magnesium aluminum niobium oxide Mg2AlNbO6 (No. 225) by evGW0@r2SCAN → theoretical E_gap 3.33 eV